DFT results

A surface Ir atom (bonded to 9 Ir, and to Co of the adsorbate; level with the adsorbate-free surface's top heavy atom) beside the adsorbed product of the step CoCp(CO)2 → Co(C5H5)(CO)* + CO* on Ir(111) (clean surface) (adsorption density 0.98 nm⁻²) was studied in r2SCAN+rVV10 (remark: the product may have lower forms), where its shortest Ir–Ir bond equals 2.67 Å, its maximum Ir–Ir bond length equals 2.76 Å and its surface–adsorbate Ir–Co bond length equals 2.46 Å.